Calculated properties

Compound, Symmetry, Theory, Remark, Mixing energy relative to Ba₂SiSe₅ and Ba₂SiS₅ in the Cm structure [meV per atom]
Ba2SiSeS4, Cm, AM05, doubtful: it includes the strain energy of another functional's geometry, 5.266
Ba2SiSe2S3, Cm, HSE06, doubtful: it includes the strain energy of another functional's geometry, -20.05